Relaxed structures from a DFT study of one triplet O2 molecule in amorphous HfO2

They can include metastable forms, forms that only their symmetry keeps from distorting, and reference structures, such as a clean host or a free molecule. Many lattices were held, and may come from another functional. Learned potentials proposed many of the starting structures, and made any amorphous part.

A cell of the film with one added O2 (36 Hf and 74 O atoms, net moment 2 μB), relaxed in r2SCAN+rVV10:
110
Lattice="10.5653 0.1429 -0.1577 0.1421 10.8623 -0.1032 -0.16 -0.1012 11.0849" pbc="T T T"
Hf 7.62 8.947 0.027
O 4.559 1.247 0.083
O 4.302 3.792 0.169
Hf 10.623 6.38 0.288
Hf 1.529 9.345 0.318
O 8.531 10.765 0.349
O 6.943 2.349 0.455
O 0.363 0.262 0.674
Hf 5.532 5.916 0.733
O 10.432 4.296 0.959
O 6.132 7.83 1.028
Hf 8.443 3.641 1.201
Hf 2.393 4.086 1.271
Hf 4.318 10.575 1.318
O 0.361 8.19 1.44
O 3.743 5.685 1.535
O 2.903 7.677 1.483
Hf 5.261 2.635 1.62
O 6.28 10.279 1.599
O 6.488 4.431 1.939
O 9.226 1.966 2.021
O 9.605 6.31 2.044
O 2.3 10.265 2.021
O 8.259 8.942 2.134
Hf 7.881 0.355 2.35
O 3.808 1.44 2.444
Hf 0.511 0.952 2.548
O 1.652 5.498 2.541
O 2.86 7.696 2.743
O 1.372 2.862 2.81
O 6.555 1.852 3.037
O 3.994 3.786 2.986
O 5.482 6.511 2.992
Hf 9.872 8.012 3.063
Hf 6.346 8.519 3.11
O 4.496 9.381 3.117
O 8.632 4.237 3.171
O 9.828 10.747 3.292
Hf 0.067 4.588 3.448
Hf 3.579 5.74 3.696
O 7.834 7.117 3.82
Hf 6.938 5.221 3.899
O 7.269 10.462 4.135
O 1.683 0.763 4.188
O 1.157 8.758 4.203
Hf 2.831 9.892 4.2
Hf 2.985 2.386 4.256
O 0.143 6.264 4.562
O 4.189 0.605 4.803
O 2.389 4.384 4.899
Hf 6.261 1.475 5.011
O 10.466 3.661 5.075
O 9.54 8.474 5.107
O 6.81 3.525 5.241
O 5.11 5.435 5.179
O 3.079 7.252 5.233
O 5.983 8.069 5.237
Hf 9.152 10.532 5.285
O 8.25 5.444 5.602
O 8.203 1.565 5.717
O 4.62 2.702 5.796
Hf 1.088 7.467 5.828
Hf 7.856 7.473 5.92
Hf 8.762 3.546 6.152
O 2.795 10.142 6.305
O 2.265 2.132 6.358
O -0.076 0.296 6.521
Hf 4.653 7.232 6.597
Hf 1.381 3.926 6.671
O 7.994 9.487 6.657
Hf 3.852 0.924 6.823
O 5.846 0.636 6.925
Hf 5.504 4.243 6.869
O 1.3 5.942 7.278
O 6.399 6.293 7.308
O 0.638 8.698 7.368
O 3.953 5.315 7.528
O 10.189 3.728 7.594
O 8.917 7.057 7.677
O 5.34 8.887 7.702
Hf 1.307 10.681 7.788
O 7.41 3.995 7.944
Hf 6.864 10.209 8.116
O 3.271 7.687 8.194
O 5.042 2.835 8.608
O 2.972 0.679 8.66
O 2.139 3.736 8.679
Hf 10.089 8.224 8.791
O 7.627 1.091 8.886
O 0.246 1.372 9.031
Hf 2.554 5.905 9.007
Hf 7.764 5.967 9.01
O 8.603 9.584 9.195
Hf 6.877 2.778 9.574
Hf 4.675 8.309 9.577
O 0.519 9.833 9.568
O 9.641 5.258 9.702
O 6.561 7.391 9.719
Hf 0.201 3.364 9.776
Hf 3.379 2.292 9.852
Hf 9.379 0.555 10.018
O 6.026 9.844 9.988
O 1.083 7.387 10.096
O 4.164 6.395 10.223
O 8.984 2.657 10.358
O 8.942 7.439 10.5
O 6.989 4.745 10.567
O 1.554 5.05 10.733
O 3.364 9.363 10.829
O 1.735 2.471 11.012

A cell of the film with one added O2 (36 Hf and 74 O atoms, net moment 2 μB), relaxed in r2SCAN+rVV10:
110
Lattice="10.5653 0.1429 -0.1577 0.1421 10.8623 -0.1032 -0.16 -0.1012 11.0849" pbc="T T T"
O 1.857 2.604 -0.024
O 4.497 1.226 0.106
Hf 7.605 8.895 0.055
O 4.247 3.813 0.221
Hf 10.635 6.427 0.307
Hf 1.492 9.341 0.309
O 8.468 10.77 0.34
O 6.907 2.335 0.433
O 0.297 0.238 0.699
O 8.518 5.755 0.735
Hf 5.484 5.925 0.708
O 5.703 8.044 0.788
O 10.486 4.315 0.921
O 7.561 6.643 1.01
Hf 8.443 3.573 1.21
Hf 2.393 4.155 1.281
Hf 4.313 10.476 1.315
Hf 5.24 2.599 1.634
O 3.697 5.906 1.596
O 0.624 8.093 1.578
O 6.259 10.292 1.715
O 6.478 4.367 1.935
O 2.292 10.274 2.012
O 9.249 1.949 2.11
O 8.253 8.934 2.132
O 9.967 6.363 2.29
Hf 7.897 0.324 2.358
Hf 0.543 0.946 2.55
O 3.861 1.367 2.508
O 1.704 5.563 2.618
O 1.398 2.863 2.803
O 6.592 1.839 3.024
O 3.96 3.79 2.963
O 5.574 6.549 2.952
O 8.729 4.353 3.119
Hf 9.952 8.198 3.145
Hf 6.31 8.534 3.142
O 4.374 9.199 3.092
O 9.86 10.633 3.288
Hf 0.189 4.577 3.58
Hf 3.62 5.764 3.655
O 7.898 7.148 3.817
Hf 6.985 5.228 3.856
O 1.679 0.767 4.209
O 1.243 8.714 4.186
Hf 2.856 9.906 4.239
O 7.279 10.446 4.152
Hf 2.991 2.376 4.255
O 0.182 6.231 4.744
O 4.206 0.555 4.845
O 2.331 4.371 4.878
Hf 6.255 1.452 4.986
O 10.455 3.581 5.118
O 5.133 5.427 5.11
O 6.824 3.517 5.161
O 3.136 7.27 5.18
O 6 8.078 5.221
O 9.605 8.509 5.154
Hf 9.147 10.553 5.329
O 8.248 5.433 5.602
O 8.185 1.56 5.718
O 4.621 2.695 5.732
Hf 1.166 7.479 5.881
Hf 7.889 7.483 5.903
Hf 8.734 3.525 6.17
O 2.799 10.15 6.346
O 2.286 2.153 6.378
O -0.084 0.33 6.553
Hf 4.656 7.238 6.612
O 7.979 9.491 6.629
Hf 1.363 3.926 6.707
Hf 5.464 4.229 6.795
O 5.848 0.628 6.918
Hf 3.861 0.949 6.866
O 6.384 6.253 7.248
O 1.317 5.945 7.3
O 0.664 8.714 7.394
O 3.932 5.303 7.463
O 10.153 3.774 7.626
O 8.876 7.076 7.681
O 5.389 8.823 7.742
Hf 1.299 10.689 7.818
O 7.345 3.898 7.858
Hf 6.862 10.2 8.125
O 3.297 7.687 8.204
O 4.929 2.742 8.544
O 2.942 0.672 8.689
O 2.107 3.743 8.709
Hf 10.072 8.217 8.804
O 7.625 1.102 8.862
Hf 7.68 5.844 8.88
Hf 2.543 5.924 9.013
O 0.229 1.411 9.081
O 8.596 9.622 9.137
Hf 6.74 2.739 9.549
O 0.488 9.852 9.57
O 9.593 5.373 9.657
O 6.711 7.378 9.684
Hf 4.718 8.271 9.662
Hf 0.158 3.404 9.834
Hf 3.31 2.281 9.883
Hf 9.335 0.556 10.007
O 6.024 9.854 9.998
O 4.205 6.317 10.142
O 1.126 7.392 10.074
O 6.64 4.685 10.277
O 8.927 2.706 10.371
O 1.542 5.092 10.736
O 9.212 7.793 10.661
O 3.291 9.291 10.844

A cell of the film with one added O2 (36 Hf and 74 O atoms, net moment 2 μB), relaxed in r2SCAN+rVV10:
110
Lattice="10.7145 0.1973 -0.1359 0.1943 10.854 0.1814 -0.1322 0.1813 10.7208" pbc="T T T"
Hf 9.756 4.439 0.051
Hf 9.139 7.924 0.057
O 4.266 1.677 0.271
O 9.874 2.396 0.276
O 3.79 4.008 0.429
O 7.889 4.601 0.533
O 5.707 5.886 0.462
O 2.392 8.525 0.496
Hf 6.407 9.354 0.542
O 3.122 1.362 0.599
O 4.561 10.215 0.768
O 8.447 9.576 0.935
Hf 4.059 7.093 1.34
O 0.171 7.681 1.287
O 0.585 10.731 1.323
O 1.271 2.381 1.628
O 8.575 0.895 1.708
O 2.237 6.227 1.731
O 8.531 6.855 1.677
Hf 2.226 4.2 1.759
O 10.675 4.998 1.756
O 6.175 7.989 1.992
O 6.233 3.653 2.078
Hf 6.844 5.779 2.265
Hf 1.514 9.116 2.309
O 6.518 10.557 2.348
Hf 10.347 1.652 2.46
Hf 6.952 1.807 2.522
O 3.47 8.552 2.726
O 4.671 1.573 2.841
O 4.692 5.865 2.813
Hf 4.394 10.461 2.789
Hf 10.183 6.632 2.912
O 8.749 2.776 3.132
O 2.486 10.792 3.428
O 2.959 3.823 3.606
O 8.323 5.361 3.759
O 0.618 8.057 3.764
Hf 7.037 9.006 3.782
O 10.789 10.867 3.975
O 6.4 6.982 4.104
O 8.874 7.839 4.21
O 0.491 2.384 4.27
O 0.263 5.114 4.388
O 8.349 10.43 4.44
O 6.547 1.896 4.519
O 5.334 9.875 4.487
Hf 4.502 2.525 4.572
Hf 9.506 3.925 4.637
Hf 4.521 6.294 4.775
Hf 1.472 0.504 5.079
Hf 10.108 9.229 5.059
O 5.022 4.321 5.156
Hf 1.804 4.094 5.341
O 2.689 2.17 5.438
O 2.608 5.905 5.568
O 3.801 7.989 5.625
O 9.14 2.196 5.705
Hf 7.701 6.612 5.652
Hf 7.693 0.834 5.783
O 7.068 8.64 5.903
O 8.698 4.955 6.306
O 1.13 9.51 6.323
O 3.417 10.888 6.339
O 5.945 6.093 6.424
O 0.084 7.219 6.408
Hf 4.837 9.454 6.509
O 0.235 3.843 6.642
O 5 2.218 6.726
O 9.28 10.214 6.842
Hf 2.087 7.471 6.919
O 0.798 1.123 7.039
O 6.497 10.782 7.143
O 2.999 3.769 7.201
Hf 5.168 4.339 7.258
Hf 2.925 1.688 7.527
Hf 9.836 2.606 7.542
O 8.517 7.268 7.499
Hf 10.082 5.928 7.625
O 7.778 1.958 7.75
O 3.383 8.764 7.949
O 4.019 5.811 7.996
O 5.795 8.411 7.991
Hf 7.695 9.083 7.984
O 1.401 5.907 8.261
Hf 0.292 10.068 8.271
Hf 5.962 1.423 8.523
O 4.146 0.424 8.654
O 9.654 4.183 8.759
O 6.35 5.028 8.894
O 1.12 8.34 8.852
O 10.003 1.159 9.034
O 4.761 3.144 9.024
O 1.86 2.623 9.123
Hf 2.742 4.544 9.202
Hf 5.386 6.84 9.176
O 9.417 9.562 9.31
O 1.779 10.885 9.501
O 7.042 10.641 9.611
O 9.956 6.564 9.73
Hf 3.332 9.649 9.731
O 7.233 7.963 9.879
O 3.232 6.541 10.111
Hf 1.266 6.947 10.427
O 4.8 8.362 10.41
Hf 8.48 0.715 10.481
Hf 0.859 1.554 10.539
O 6.799 2.086 10.493
O 1.181 4.778 10.537
Hf 5.852 4.017 10.696

A cell of the film with one added O2 (36 Hf and 74 O atoms, net moment 2 μB), relaxed in r2SCAN+rVV10:
110
Lattice="10.7145 0.1973 -0.1359 0.1943 10.854 0.1814 -0.1322 0.1813 10.7208" pbc="T T T"
Hf 10.081 4.115 -0.042
Hf 9.176 7.809 0.014
Hf 1.503 1.296 0.228
O 8.27 4.527 0.466
O 5.85 5.95 0.499
O 2.409 8.261 0.472
Hf 6.535 9.346 0.467
O 4.243 3.856 0.574
O 4.389 2.57 0.737
O 8.52 9.591 0.909
O 3.175 10.674 0.876
O 0.183 7.74 1.258
O 10.692 5.39 1.443
Hf 4.132 7.079 1.384
O 8.502 1.259 1.46
O 0.452 10.76 1.511
O 0.265 2.663 1.594
O 2.552 2.274 1.657
O 8.484 6.931 1.689
O 2.378 6.053 1.761
O 6.182 10.727 1.922
O 6.495 3.701 2.043
O 6.199 8.079 2.006
Hf 1.779 4.16 2.191
Hf 1.577 9.11 2.16
Hf 6.866 5.83 2.348
O 3.57 8.654 2.603
Hf 10.127 1.448 2.689
Hf 6.885 1.78 2.689
Hf 4.172 10.711 2.692
O 4.775 5.878 2.881
Hf 10.147 6.684 2.858
O 4.757 1.649 3.021
O 8.668 2.668 3.423
O 2.35 10.715 3.571
O 8.508 5.467 3.744
O 0.739 8.021 3.679
Hf 6.905 9.133 3.742
O 3.042 3.915 3.774
O 0.445 4.888 4.014
O 6.446 7.014 4.093
O 7.909 10.9 4.071
O 8.862 8.044 4.17
O 0.482 2.297 4.318
O 10.631 10.823 4.277
O 5.197 9.973 4.379
O 6.513 2.12 4.716
Hf 9.536 3.94 4.724
Hf 4.496 2.582 4.757
Hf 4.58 6.227 4.875
Hf 10.369 8.991 5.117
Hf 1.461 0.484 5.173
O 5.152 4.336 5.323
O 2.647 2.127 5.472
Hf 1.83 4.067 5.46
Hf 7.775 6.77 5.611
O 3.85 7.963 5.648
Hf 7.754 0.943 5.747
O 2.659 5.865 5.661
O 6.97 8.799 5.802
O 9.19 2.275 5.922
O 8.656 5.089 6.27
O 0.241 7.081 6.322
O 6.077 6.208 6.422
O 1.241 9.44 6.439
Hf 4.888 9.451 6.464
O 3.399 10.823 6.462
O 0.146 3.974 6.593
O 9.254 10.004 6.566
O 4.773 2.201 6.838
Hf 2.227 7.405 7.029
O 0.806 1.142 7.15
O 6.588 10.906 7.138
O 2.657 3.676 7.311
Hf 5.835 4.306 7.312
O 7.17 2.718 7.434
O 8.63 7.42 7.424
Hf 2.924 1.632 7.609
Hf 10.105 5.969 7.622
Hf 9.972 2.585 7.74
O 4.227 5.669 7.964
O 5.901 8.453 7.961
O 3.558 8.607 8.035
Hf 7.742 9.203 7.957
O 9.073 0.849 8.209
Hf 0.187 10.031 8.196
O 1.487 5.876 8.364
Hf 5.938 1.469 8.508
O 9.603 4.304 8.681
O 4.119 0.397 8.827
O 6.626 5.318 8.94
O 1.236 8.355 8.872
O 4.962 3.36 9.037
Hf 2.947 4.466 9.131
Hf 5.333 6.939 9.188
O 9.461 9.455 9.304
O 2.303 2.449 9.425
O 1.449 10.871 9.543
O 7.077 10.666 9.58
O 10.067 6.536 9.694
Hf 3.04 9.613 9.706
O 10.171 2.22 9.947
O 7.231 8.005 9.892
O 7.08 2.187 10.131
O 3.402 6.394 10.165
Hf 8.614 0.681 10.322
Hf 1.311 6.722 10.525
O 4.716 8.625 10.497
Hf 6.34 4.088 10.605
O 1.421 4.578 10.62

A cell of the film with one added O2 (36 Hf and 74 O atoms, net moment 2 μB), relaxed in r2SCAN+rVV10:
110
Lattice="10.7145 0.1973 -0.1359 0.1943 10.854 0.1814 -0.1322 0.1813 10.7208" pbc="T T T"
Hf 10.042 4.095 0.085
Hf 1.669 1.071 0.231
O 6.314 1.901 0.204
O 8.14 3.945 0.224
O 10.332 2.04 0.28
O 2.417 8.418 0.421
O 3.967 3.996 0.528
O 5.784 6.011 0.547
Hf 6.553 9.406 0.51
O 3.747 10.92 0.491
O 0.418 10.228 0.818
O 8.506 9.27 1.057
O 0.123 7.525 1.191
Hf 4.132 7.134 1.313
O 8.516 6.423 1.542
O 8.59 0.891 1.636
O 1.511 2.486 1.724
O 2.306 6.295 1.712
Hf 2.458 4.236 1.814
O 0.09 4.73 1.889
O 6.265 8.006 2.004
O 6.369 3.914 2.134
Hf 1.449 8.978 2.143
O 1.841 0.143 2.189
Hf 6.955 1.96 2.226
O 6.223 10.568 2.233
Hf 4.135 10.858 2.424
Hf 10.414 1.659 2.484
Hf 6.737 5.911 2.499
O 3.617 8.802 2.499
O 4.42 1.812 2.803
Hf 10.192 6.538 2.844
O 8.828 2.82 3.013
O 4.622 6.026 2.982
O 0.554 7.996 3.689
Hf 6.957 9.04 3.719
O 3.004 3.974 3.813
O 8.172 5.353 3.939
O 8.791 7.804 3.865
O 10.848 10.852 3.955
O 8.391 10.431 4.146
O 6.452 1.893 4.277
O 6.315 7.141 4.288
O 0.419 2.36 4.354
O 0.131 5.068 4.418
O 2.631 9.319 4.373
O 3.202 10.495 4.458
Hf 4.498 2.619 4.663
Hf 9.347 3.873 4.692
Hf 4.509 6.246 5.028
Hf 9.942 9.139 4.99
O 5.744 10.11 4.953
Hf 1.24 0.587 5.302
O 5.244 4.333 5.32
Hf 1.695 4.055 5.44
Hf 7.438 0.618 5.47
O 2.673 2.064 5.458
O 8.755 2.127 5.7
O 2.531 5.941 5.659
Hf 7.801 6.65 5.676
O 3.873 8.096 5.734
O 7.806 8.703 5.853
O 10.618 7.346 6.225
O 0.981 9.438 6.316
O 10.672 4.018 6.423
O 8.403 4.805 6.479
O 6.056 6.247 6.525
O 4.883 2.132 6.777
Hf 4.789 9.736 6.764
O 9.298 10.329 6.759
O 3.015 10.749 6.834
Hf 1.973 7.532 6.897
O 0.537 1.229 7.046
O 2.519 3.659 7.312
O 6.689 10.865 7.326
Hf 5.923 4.3 7.367
Hf 9.449 2.626 7.55
Hf 2.897 1.679 7.676
Hf 10.077 5.842 7.676
O 8.504 7.142 7.676
O 5.954 8.489 7.807
O 4.253 5.521 7.945
Hf 7.863 9.094 7.949
O 7.341 2.704 7.954
O 3.604 8.344 8.069
Hf 0.19 10.149 8.223
O 1.427 5.997 8.255
O 4.5 11.044 8.749
O 9.545 1.045 8.767
Hf 5.955 1.457 8.764
O 9.933 4.082 8.79
O 1.264 8.476 8.816
O 4.916 3.287 9
O 6.526 5.334 9.024
Hf 5.27 6.989 9.056
Hf 2.941 4.478 9.193
O 9.482 9.355 9.315
O 1.742 11.031 9.292
O 2.366 2.473 9.54
Hf 3.125 9.585 9.58
O 10.045 6.398 9.735
O 7.27 10.822 9.827
O 7.14 8.08 9.859
O 3.373 6.539 10.065
Hf 1.311 6.86 10.375
O 4.772 8.664 10.478
O 1.395 4.783 10.551
Hf 5.966 4.169 10.703
Hf 8.905 7.764 10.724
Hf 9.188 11.164 10.777

A cell of the film with one added O2 (36 Hf and 74 O atoms, net moment 2 μB), relaxed in r2SCAN+rVV10:
110
Lattice="10.7145 0.1973 -0.1359 0.1943 10.854 0.1814 -0.1322 0.1813 10.7208" pbc="T T T"
Hf 9.841 4.248 0.092
O 6.091 1.917 0.198
O 10.316 2.244 0.302
O 7.993 3.778 0.277
O 3.177 0.137 0.426
O 3.921 3.982 0.424
O 2.332 8.443 0.437
O 5.735 6.045 0.558
Hf 6.558 9.454 0.561
O 10.833 7.75 1.06
O 8.543 9.283 1.068
O 0.443 10.519 1.137
O 8.603 6.266 1.423
Hf 4.101 7.166 1.355
O 8.489 0.934 1.538
O 1.701 2.291 1.732
O 2.302 6.265 1.715
Hf 2.417 4.184 1.757
O 0.167 4.631 1.886
O 6.353 7.989 1.988
O 6.285 3.962 2.139
Hf 6.883 2.014 2.195
Hf 1.48 9.052 2.217
Hf 3.798 0.113 2.277
O 6.101 10.534 2.276
Hf 10.411 1.602 2.438
Hf 6.75 5.931 2.477
O 3.626 8.871 2.452
O 4.518 1.864 2.773
Hf 10.253 6.524 2.805
O 1.826 0.083 2.898
O 8.814 2.79 2.971
O 4.633 6.069 3.018
O 0.593 8.005 3.684
Hf 6.929 9.039 3.734
O 3.025 3.969 3.76
O 8.814 7.773 3.769
O 8.186 5.308 3.895
O 10.63 10.875 4.039
O 8.319 10.42 4.141
O 6.481 1.932 4.277
O 0.412 2.366 4.271
O 6.356 7.116 4.277
O 0.124 5.069 4.403
O 2.854 9.173 4.546
Hf 9.361 3.802 4.632
Hf 4.521 2.586 4.669
O 3.575 10.26 4.754
Hf 9.908 9.135 4.96
Hf 1.334 0.436 5.099
Hf 4.55 6.19 5.079
O 5.901 10.123 5.09
O 2.656 1.992 5.347
Hf 1.705 4.038 5.348
Hf 7.401 0.615 5.487
O 5.18 4.262 5.493
O 2.535 5.955 5.612
Hf 7.899 6.618 5.599
O 8.753 2.123 5.687
O 7.899 8.634 5.829
O 3.958 8.034 5.873
O 10.609 7.282 6.21
O 0.959 9.362 6.229
O 10.697 4.013 6.424
O 8.375 4.759 6.479
O 6.164 6.261 6.471
O 4.796 1.672 6.608
Hf 4.812 9.873 6.835
O 9.279 10.322 6.752
O 0.542 1.178 6.898
Hf 2.005 7.531 6.892
O 2.886 10.637 6.944
O 2.627 3.678 7.154
Hf 6.172 4.436 7.416
O 6.775 10.837 7.439
Hf 2.869 1.653 7.531
Hf 9.506 2.607 7.501
Hf 10.101 5.815 7.66
O 8.52 7.086 7.686
O 5.963 8.494 7.763
O 7.348 2.678 7.91
O 4.323 5.637 7.938
Hf 7.896 9.03 7.909
O 3.625 8.377 8.146
Hf 0.218 10.161 8.117
O 1.457 5.978 8.24
O 9.656 1.081 8.798
Hf 5.939 1.468 8.777
O 4.95 3.325 8.823
O 9.827 4.084 8.807
O 1.249 8.47 8.774
O 4.457 11.074 8.841
Hf 2.952 4.544 9.06
O 6.565 5.423 9.095
Hf 5.245 7.092 9.106
O 2.331 2.552 9.333
O 9.499 9.397 9.32
O 1.662 11.032 9.289
Hf 3.055 9.618 9.616
O 10.045 6.413 9.733
O 7.133 8.145 9.86
O 7.278 10.937 9.952
O 3.357 6.591 10.078
Hf 1.312 6.853 10.389
O 1.398 4.763 10.505
O 4.741 8.763 10.548
Hf 1.394 1.501 10.705
Hf 5.857 4.185 10.692
Hf 8.909 7.808 10.717
Hf 9.195 11.166 10.768

A cell of the film with one added O2 (36 Hf and 74 O atoms, net moment 2 μB), relaxed in r2SCAN+rVV10:
110
Lattice="10.9357 -0.0286 -0.0295 -0.025 11.1974 -0.152 -0.031 -0.1551 10.9693" pbc="T T T"
Hf 2.216 6.015 -0.028
O 3.484 9.032 0.006
O 4.358 6.281 0.142
Hf 10.4 8.061 0.124
O 10.32 0.854 0.305
O 7.771 0.698 0.459
Hf 8.133 5.585 0.511
O 2.255 0.142 1.118
O 9.266 4.012 1.081
Hf 5.125 8.149 1.06
O 2.842 4.466 1.185
O 1.268 7.327 1.151
O 4.273 2.411 1.259
Hf 4.875 4.409 1.301
O 5.597 10.28 1.336
Hf 5.996 1.166 1.39
O 6.669 6.794 1.401
Hf 2.024 9.24 1.502
Hf 2.288 2.234 1.562
O 9.548 6.84 1.57
Hf 9.136 10.871 1.591
O 0.55 3.376 1.778
O 10.716 9.287 1.947
O 6.483 3.096 1.977
O 3.473 7.963 2.284
O 8.195 9.332 2.629
O 7.701 0.677 2.883
O 8.107 5.234 2.875
Hf 10.217 4.418 2.952
O 5.122 5.169 3.135
O 5.664 8.411 3.111
O 5.214 0.722 3.302
Hf 6.457 10.237 3.343
O 10.133 0.281 3.447
Hf 9.708 7.994 3.371
O 1.951 1.594 3.456
Hf 6.683 6.656 3.521
O 2.325 9.84 3.466
Hf 7.174 3.622 3.739
O 9.098 3.018 3.867
O 10.682 6.235 3.924
Hf 3.741 8.358 4.314
Hf 0.902 11.008 4.271
O 0.763 4.065 4.455
O 8.143 7.458 4.576
O 2.782 6.476 4.657
O 10.744 9.16 4.689
O 4.137 3.114 4.803
Hf 8.824 1.143 4.868
Hf 5.019 1.342 5.129
O 6.887 2.202 5.114
O 6.601 5.032 5.097
O 5.297 7.102 5.11
O 7.271 10.906 5.098
Hf 4.304 5.188 5.211
O 4.919 10.085 5.172
O 0.228 1.559 5.337
Hf 1.994 2.647 5.26
Hf 1.031 5.818 5.519
O 3.065 0.82 5.645
O 2.747 8.8 5.976
O 9.492 10.944 6.212
O 2.606 4.476 6.272
O 1.112 10.721 6.464
O 9.142 2.321 6.621
O 0.082 7.252 6.594
Hf 6.783 6.367 6.703
Hf 10.583 9.255 6.751
Hf 6.454 10.147 6.784
Hf 3.19 10.482 6.815
O 7.118 8.326 7.03
O 4.909 5.581 7.082
O 5.345 0.89 7.189
O 8.516 5.405 7.219
Hf 10.782 1.192 7.298
O 1.596 2.286 7.386
O 0.413 4.91 7.41
O 4.795 9.657 7.901
Hf 8.426 3.462 8.12
O 6.427 3.822 8.109
O 9.484 8.277 8.181
Hf 2.084 4.037 8.319
Hf 10.116 6.264 8.279
O 2.497 8.081 8.394
O 1.411 8.655 8.36
O 7.483 10.388 8.513
O 10.623 10.835 8.573
Hf 5.565 2.082 8.772
O 6.542 6.589 8.759
O 2.784 10.914 8.866
O 10.003 2.085 9.029
O 4.01 3.359 8.987
O 3.019 5.722 9.015
O 7.541 1.84 9.096
Hf 5.063 5.275 9.146
Hf 7.64 8.366 9.197
O 9.308 4.49 9.629
Hf 8.799 0.335 9.76
O 0.434 6.738 9.804
Hf 4.506 10.118 9.843
O 1.076 4.334 10.067
O 8.724 6.884 10.136
O 5.936 8.694 10.23
Hf 1.179 0.006 10.28
O 5.257 0.777 10.323
O 1.517 1.981 10.611
O 6.271 4.46 10.745
O 0.839 9.352 10.699
O 8.918 9.491 10.675
Hf 10.618 3.05 10.783

A cell of the film with one added O2 (36 Hf and 74 O atoms, net moment 2 μB), relaxed in r2SCAN+rVV10:
110
Lattice="10.9357 -0.0286 -0.0295 -0.025 11.1974 -0.152 -0.031 -0.1551 10.9693" pbc="T T T"
O 3.467 9.006 0.007
O 4.38 6.35 0.08
Hf 10.404 8.091 0.109
O 10.303 0.856 0.31
O 7.743 0.689 0.45
Hf 8.153 5.598 0.498
O 2.92 4.425 0.783
O 2.252 0.154 1.11
O 9.276 4.027 1.076
O 1.269 7.33 1.119
Hf 5.113 8.147 1.061
Hf 4.909 4.421 1.224
O 4.268 2.429 1.316
O 5.551 10.29 1.33
Hf 5.979 1.171 1.393
O 6.66 6.777 1.386
Hf 2.285 2.234 1.536
Hf 2.021 9.231 1.506
O 9.537 6.862 1.551
Hf 9.121 10.882 1.586
O 0.578 3.44 1.776
O 6.51 3.107 1.909
O 10.719 9.297 1.936
O 3.465 7.956 2.311
O 8.181 9.337 2.623
O 2.165 5.272 2.802
O 7.675 0.673 2.869
O 8.117 5.235 2.883
Hf 10.185 4.42 2.984
O 5.16 5.144 3.096
O 5.661 8.415 3.106
O 5.202 0.734 3.31
O 2.741 4.283 3.302
Hf 6.437 10.242 3.334
O 10.11 0.288 3.445
O 1.916 1.605 3.442
Hf 9.694 8.007 3.357
Hf 6.681 6.66 3.51
O 2.308 9.825 3.489
Hf 7.123 3.624 3.712
O 9.044 2.996 3.822
O 10.689 6.267 3.918
Hf 0.885 11.014 4.27
Hf 3.721 8.38 4.364
O 0.557 4.049 4.621
O 8.14 7.458 4.578
O 10.701 9.182 4.684
O 2.763 6.547 4.756
Hf 8.788 1.165 4.861
O 4.202 3.092 4.952
O 6.883 2.21 5.099
O 6.599 5.043 5.082
O 5.293 7.101 5.086
O 7.211 10.934 5.098
Hf 5.018 1.306 5.164
Hf 1.968 2.664 5.235
Hf 4.297 5.187 5.203
O 4.885 10.084 5.194
O 0.222 1.539 5.341
O 3.025 0.806 5.637
Hf 0.986 5.848 5.564
O 2.752 8.774 6.079
O 2.572 4.496 6.237
O 9.434 10.978 6.215
O 1.075 10.699 6.487
O 9.14 2.349 6.613
O 0.122 7.326 6.648
Hf 6.794 6.383 6.676
Hf 10.505 9.301 6.738
Hf 6.43 10.16 6.803
Hf 3.157 10.477 6.847
O 7.109 8.346 7.015
O 4.915 5.593 7.051
O 5.335 0.896 7.22
O 8.526 5.435 7.201
Hf 10.766 1.214 7.296
O 1.577 2.311 7.369
O 0.392 4.948 7.411
O 4.783 9.669 7.93
Hf 8.423 3.495 8.108
O 6.431 3.847 8.08
O 9.452 8.309 8.176
Hf 2.085 4.066 8.278
Hf 10.117 6.31 8.283
O 7.475 10.404 8.52
O 10.596 10.845 8.567
O 6.545 6.612 8.738
Hf 5.561 2.119 8.774
O 4.002 3.401 8.935
O 3.013 5.806 8.903
O 2.727 10.844 8.876
O 9.999 2.111 9.032
O 7.536 1.87 9.095
Hf 5.05 5.318 9.104
Hf 7.625 8.383 9.2
O 9.289 4.521 9.632
O 0.477 6.852 9.734
Hf 8.783 0.364 9.762
Hf 4.481 10.126 9.867
O 1.036 4.405 9.991
O 8.74 6.901 10.118
O 5.93 8.715 10.241
Hf 1.141 0.006 10.28
O 5.214 0.808 10.323
O 1.497 1.996 10.595
O 6.266 4.463 10.69
O 0.861 9.351 10.673
O 8.917 9.5 10.677
Hf 10.636 3.105 10.764
Hf 2.199 5.958 10.795
